{"compound": "isolated Ni adatom at the B-type step (triangular microfacet) on Hf(0001)", "method": "transition-state theory on PBEsol", "remark": "the same calculation in r2SCAN+rVV10 missed its lab check on barriers", "k_terrace per path for hopping (T = 25 °C) [s⁻¹]": 4.5e+08, "k_terrace per path for hopping (T = 100 °C) [s⁻¹]": 2.6e+09, "k_terrace per path for hopping (T = 250 °C) [s⁻¹]": 1.9e+10, "k_terrace per path for hopping (T = 400 °C) [s⁻¹]": 5.9e+10}
{"compound": "a single Bi adatom at an A step (with a square microfacet) of Ti(0001)", "method": "transition-state theory on r2SCAN+rVV10 with PBEsol's prefactor", "remark": "this method missed its lab check on barriers; only a scale, as the barrier is under 3 kT", "k_terrace per path for hopping (T = 25 °C) [s⁻¹]": 1.6e+11, "k_terrace per path for hopping (T = 100 °C) [s⁻¹]": 2.2e+11, "k_terrace per path for hopping (T = 250 °C) [s⁻¹]": 3.2e+11, "k_terrace per path for hopping (T = 400 °C) [s⁻¹]": 4e+11}
{"compound": "a single Mo adatom at a B step (with a triangular microfacet) of Pd(111)", "method": "transition-state theory on PBEsol", "remark": "the same calculation in r2SCAN+rVV10 missed its lab check on barriers; the adatom is metastable, as it's lower once it enters or rearranges the surface; the program warned about an electronic state; functionals disagree on its spin; only a scale, as the barrier is under 3 kT", "k_terrace per path for hopping (T = 25 °C) [s⁻¹]": 5.4e+11, "k_terrace per path for hopping (T = 100 °C) [s⁻¹]": 8.2e+11, "k_terrace per path for hopping (T = 250 °C) [s⁻¹]": 1.3e+12, "k_terrace per path for hopping (T = 400 °C) [s⁻¹]": 1.7e+12}
{"compound": "single Sn adatom at a densely packed step edge of Ni(100)", "method": "transition-state theory on RPBE", "remark": "the same calculation in r2SCAN+rVV10 missed its lab check on barriers", "k_terrace per path for hopping (T = 25 °C) [s⁻¹]": 49000, "k_terrace per path for hopping (T = 100 °C) [s⁻¹]": 1.7e+06, "k_terrace per path for hopping (T = 250 °C) [s⁻¹]": 9.2e+07, "k_terrace per path for hopping (T = 400 °C) [s⁻¹]": 8.6e+08}
{"compound": "single adatom of Au at a step of type A (square microfacet) on Pt(111)", "method": "transition-state theory on PBEsol", "remark": "the same calculation in r2SCAN+rVV10 missed its lab check on barriers", "k_terrace per path for hopping (T = 25 °C) [s⁻¹]": 9.8e+08, "k_terrace per path for hopping (T = 100 °C) [s⁻¹]": 4.2e+09, "k_terrace per path for hopping (T = 250 °C) [s⁻¹]": 2.2e+10, "k_terrace per path for hopping (T = 400 °C) [s⁻¹]": 5.5e+10}
{"compound": "single Zn adatom at a densely packed step edge of Al(100)", "method": "transition-state theory on PBEsol with r2SCAN+rVV10's prefactor", "remark": "the same calculation in r2SCAN+rVV10 missed its lab check on barriers", "k_terrace per path for hopping (T = 25 °C) [s⁻¹]": 110, "k_terrace per path for hopping (T = 100 °C) [s⁻¹]": 15000, "k_terrace per path for hopping (T = 250 °C) [s⁻¹]": 4.4e+06, "k_terrace per path for hopping (T = 400 °C) [s⁻¹]": 1e+08}
{"compound": "isolated Co adatom at the B-type step (triangular microfacet) on Zr(0001)", "method": "transition-state theory on r2SCAN+rVV10 with PBEsol's prefactor", "remark": "this method missed its lab check on barriers; functionals disagree on its spin; the slab's magnetism may be an artefact; only a scale, as the barrier is under 3 kT", "k_terrace per path for hopping (T = 250 °C) [s⁻¹]": 2.4e+11, "k_terrace per path for hopping (T = 400 °C) [s⁻¹]": 4.6e+11}
{"compound": "a single Ni adatom at a close-packed step of Ir(100)", "method": "transition-state theory on r2SCAN+rVV10", "remark": "this method missed its lab check on barriers; functionals disagree on its spin", "k_terrace per path for hopping (T = 25 °C) [s⁻¹]": 0.0020, "k_terrace per path for hopping (T = 100 °C) [s⁻¹]": 2.4, "k_terrace per path for hopping (T = 250 °C) [s⁻¹]": 7400, "k_terrace per path for hopping (T = 400 °C) [s⁻¹]": 650000}
{"compound": "isolated Co adatom at the B-type step (triangular microfacet) on Au(111)", "method": "transition-state theory on RPBE with r2SCAN+rVV10's prefactor", "remark": "the same calculation in r2SCAN+rVV10 missed its lab check on barriers; only a scale, as the barrier is under 3 kT", "k_terrace per path for hopping (T = 250 °C) [s⁻¹]": 1.7e+11, "k_terrace per path for hopping (T = 400 °C) [s⁻¹]": 2.9e+11}